Q: What does HSE give for a B atom occupying a Si lattice site neighboring a P atom occupying a Si lattice site (B<sub>Si</sub>–P<sub>Si</sub>) in alpha-quartz SiO<sub>2</sub> (charge +1, spin 1/2, about C1 symmetry, nucleus: O with 1 B at 1.39 Å and 1 Si at 1.61 Å, 2.45 Å from the atom with the most spin)?
A: The smallest-magnitude principal value of the ¹⁷O hyperfine tensor is 4.65 MHz, the intermediate-magnitude principal value of the ¹⁷O hyperfine tensor is 5.71 MHz, the largest-magnitude principal value of the ¹⁷O hyperfine tensor is -11.2 MHz and the core correction A<sub>1c</sub> to the ¹⁷O Fermi-contact hyperfine coupling is 4.47 MHz.